First-principles data

1. tetragonal (P42/nmc) ZrO2 with uncompensated vacancies on 3.12% of the O sites, clamped to the polar phase's (001) plane at -2% biaxial strain, in its own lowest orientation, Zr32O62 cell: DFT-PBEsol (remark: not checked against measurements) average ion-clamped dielectric constant ε∞ 6.21
2. ZrO2:V,N (P21/c monoclinic) with 12.5% cation-site V and 6.25% anion-site N, fully relaxed, single Zr28V4O60N4 SQS: hybrid DFT (HSE06) (remark: not checked against measurements) average ion-clamped dielectric constant ε∞ 4.76
3. monoclinic HfO2, space group P21/c, with Sc on 12.5% and Nb on 12.5% of cation sites, fully relaxed, single Hf24Sc4Nb4O64 SQS: r2SCAN+rVV10 (remark: not checked against measurements) average ion-clamped dielectric constant ε∞ 4.81
4. polar orthorhombic (space group No. 29) HfO2 co-substituted with La (12.5% of cation sites) and Ce (6.25% of cation sites) plus compensating O-site vacancies (3.12% of O sites), fully relaxed, single Hf26La4Ce2O62 SQS: DFT-PBEsol (remark: not checked against measurements; the polar phase is strongly distorted) average ion-clamped dielectric constant ε∞ 5.26
5. monoclinic ZrO2, space group P21/c, with Ge on 3.12% and Ti on 3.12% of cation sites, fully relaxed, single Zr30GeTiO64 SQS: DFT (LDA) (remark: not checked against measurements) average ion-clamped dielectric constant ε∞ 5.35
6. tetragonal HfO2:Ce (P42/nmc, Ce at 6.25% of cations), epitaxially strained to the (111) plane of the polar phase at -2% biaxial strain, in its own lowest-energy orientation, single Hf30Ce2O64 SQS: DFT (r2SCAN) (remark: not checked against measurements; the tetragonal cell is distorted, and is tetragonal only on average) average ion-clamped dielectric constant ε∞ 4.73
7. ZrO2:(Y,V) in the polar Pca2₁ phase, on 9.38% and 9.38% of cation sites respectively, fully relaxed, single Zr26Y3V3O64 SQS: r2SCAN+rVV10 (remark: not checked against measurements; the polar phase is strongly distorted) average ion-clamped dielectric constant ε∞ 5.18
8. tetragonal (P42/nmc) Hf0.5Zr0.5O2 with Ti on 12.5% of the cation sites, clamped to the polar phase's (001) plane at +2% biaxial strain, in its own lowest orientation, one quasi-random Hf14Zr14Ti4O64 cell: DFT-PBEsol (remark: not checked against measurements; the tetragonal cell is distorted, and is tetragonal only on average) average ion-clamped dielectric constant ε∞ 5.40
9. monoclinic (P21/c) ZrO2 with Ti on 25% of the cation sites, stress-free, one quasi-random Zr24Ti8O64 cell: r2SCAN+rVV10 (remark: not checked against measurements) average ion-clamped dielectric constant ε∞ 5.30
10. HfO2:Ni (Pca2₁, 9.38% cation-site substitution, 4.69% of O sites vacant for charge balance), fully relaxed, single Hf29Ni3O61 SQS: r2SCAN+rVV10 (remark: not checked against measurements) average ion-clamped dielectric constant ε∞ 4.71
11. monoclinic (P21/c) ZrO2 with Gd on 6.25% and Ge on 3.12% of cation sites and compensating vacancies on 1.56% of O sites, fully relaxed, single Zr29Gd2GeO63 SQS: hybrid DFT (HSE06) (remark: not checked against measurements) average ion-clamped dielectric constant ε∞ 4.41
12. ZrO2:Gd,F (P21/c monoclinic) with 3.12% cation-site Gd and 1.56% anion-site F, fully relaxed, single Zr31GdO63F SQS: DFT (r2SCAN) (remark: not checked against measurements) average ion-clamped dielectric constant ε∞ 4.80
13. monoclinic (P21/c) Hf0.5Zr0.5O2 with Y on 12.5% of the cation sites and W on 6.25% of the cation sites, stress-free, one quasi-random Hf13Zr13Y4W2O64 cell: DFT (r2SCAN) (remark: not checked against measurements) average ion-clamped dielectric constant ε∞ 4.74
14. tetragonal P42/nmc ZrO2 with Y substituting 3.12% of the cation sites and F substituting 1.56% of the anion sites, fully relaxed, single Zr31YO63F SQS: DFT-PBEsol (remark: not checked against measurements) average ion-clamped dielectric constant ε∞ 5.51
15. tetragonal P42/nmc phase of Hf0.5Zr0.5O2 with Al (6.25% of cation sites) and Ga (6.25% of cation sites), charge-balanced by vacancies on 3.12% of the O sublattice, fully relaxed, single Hf14Zr14Al2Ga2O62 SQS: DFT (r2SCAN) (remark: not checked against measurements; the tetragonal cell is distorted, and is tetragonal only on average) average ion-clamped dielectric constant ε∞ 4.64
16. tetragonal (P42/nmc) ZrO2 with In on 12.5% of the cation sites and Nb on 12.5% of the cation sites, stress-free, one quasi-random Zr24In4Nb4O64 cell: DFT (LDA) (remark: not checked against measurements) average ion-clamped dielectric constant ε∞ 5.66
17. Nb- and N-doped o-HfO2 (Pca2₁), Nb on 12.5% of cation sites and N on 6.25% of anion sites, fully relaxed, single Hf28Nb4O60N4 SQS: r2SCAN+rVV10 (remark: not checked against measurements) average ion-clamped dielectric constant ε∞ 5.19
18. HfO2 in the tetragonal P42/nmc phase with 3.12% yttrium and 3.12% tantalum substitution on the cation sublattice, fully relaxed, single Hf30YTaO64 SQS: DFT (LDA) (remark: not checked against measurements; the cell is held, and may deform if free) average ion-clamped dielectric constant ε∞ 5.23
19. HfO2:(In,Ta) in the polar Pca2₁ phase, on 12.5% and 12.5% of cation sites respectively, fully relaxed, single Hf24In4Ta4O64 SQS: hybrid DFT (HSE06) (remark: not checked against measurements) average ion-clamped dielectric constant ε∞ 4.49
20. tetragonal P42/nmc Hf0.5Zr0.5O2, epitaxially strained to the (101) plane of the polar phase at +2% biaxial strain, in its own lowest-energy orientation, single Hf16Zr16O64 SQS: DFT (LDA) (remark: not checked against measurements; the tetragonal cell is distorted, and is tetragonal only on average) average ion-clamped dielectric constant ε∞ 5.34
21. ZrO2:Dy (Pca2₁, 6.25% cation-site substitution, 1.56% of O sites vacant for charge balance), fully relaxed, single Zr30Dy2O63 SQS: DFT (r2SCAN) (remark: not checked against measurements) average ion-clamped dielectric constant ε∞ 4.96
22. tetragonal ZrO2:Ge (P42/nmc, Ge at 6.25% of cations), epitaxially strained to the (001) plane of the polar phase at +1% biaxial strain, in its own lowest-energy orientation, single Zr30Ge2O64 SQS: DFT-PBEsol (remark: not checked against measurements; the tetragonal cell is distorted, and is tetragonal only on average) average ion-clamped dielectric constant ε∞ 5.39
23. m-HfO2 (P21/c) with Zr on 75% of cation sites, dopants filling adjacent cation planes in turn normal to the polar-phase b axis, no applied stress or strain, modeled with a Zr24Hf8O64 cell: hybrid DFT (HSE06) (remark: not checked against measurements) average ion-clamped dielectric constant ε∞ 4.45
24. ZrO2 in the tetragonal P42/nmc phase with 9.38% aluminum and 9.38% vanadium substitution on the cation sublattice, fully relaxed, single Zr26Al3V3O64 SQS: DFT-PBEsol (remark: not checked against measurements; the tetragonal cell is distorted, and is tetragonal only on average; the cell is held, and may deform if free) average ion-clamped dielectric constant ε∞ 5.62
25. HfO2 in the tetragonal P42/nmc structure with Mg replacing 9.38% of the cations, charge-balanced by vacancies on 4.69% of the O sites, fully relaxed, single Hf29Mg3O61 SQS: DFT (r2SCAN) (remark: not checked against measurements; the tetragonal cell is distorted, and is tetragonal only on average; nearer to cubic than to tetragonal) average ion-clamped dielectric constant ε∞ 4.54
26. tetragonal (P42/nmc) ZrO2 with Y on 6.25% of the cation sites and compensating vacancies on 1.56% of the O sites, clamped to the polar phase's (001) plane at 0% biaxial strain, in its own lowest orientation, one quasi-random Zr30Y2O63 cell: DFT-PBEsol (remark: not checked against measurements) average ion-clamped dielectric constant ε∞ 5.46
27. tetragonal (P42/nmc) HfO2 with Ti on 3.12% of the cation sites, stress-free, one quasi-random Hf31TiO64 cell: DFT-PBEsol (remark: not checked against measurements) average ion-clamped dielectric constant ε∞ 5.23
28. tetragonal (P42/nmc) Hf0.5Zr0.5O2 with Ga on 6.25% of the cation sites and compensating vacancies on 1.56% of the O sites, clamped to the polar phase's (001) plane at +1% biaxial strain, in its own lowest orientation, one quasi-random Hf15Zr15Ga2O63 cell: r2SCAN+rVV10 (remark: not checked against measurements; the tetragonal cell is distorted, and is tetragonal only on average; the atoms moved further after the cell was relaxed, which leaves some stress) average ion-clamped dielectric constant ε∞ 4.77
29. tetragonal P42/nmc phase of Hf0.5Zr0.5O2 with Ga (6.25% of cation sites) and Sc (6.25% of cation sites), charge-balanced by vacancies on 3.12% of the O sublattice, fully relaxed, single Hf14Zr14Ga2Sc2O62 SQS: DFT-PBEsol (remark: not checked against measurements) average ion-clamped dielectric constant ε∞ 5.28
30. polar orthorhombic (Pca21) Hf0.5Zr0.5O2 with Te on 3.12% of the cation sites, stress-free, one quasi-random Zr16Hf15TeO64 cell: r2SCAN+rVV10 (remark: not checked against measurements) average ion-clamped dielectric constant ε∞ 4.98
31. monoclinic (P21/c) HfO2 with C on 3.12% of the cation sites, stress-free, one quasi-random Hf31CO64 cell: hybrid DFT (HSE06) (remark: not checked against measurements) average ion-clamped dielectric constant ε∞ 4.19
32. Mo-doped t-ZrO2 (P42/nmc) with 6.25% of cation sites substituted and 3.12% of cation sites vacant for charge compensation, fully relaxed, single Zr29Mo2O64 SQS: DFT (r2SCAN) (remark: not checked against measurements; the tetragonal cell is distorted, and is tetragonal only on average) average ion-clamped dielectric constant ε∞ 5.11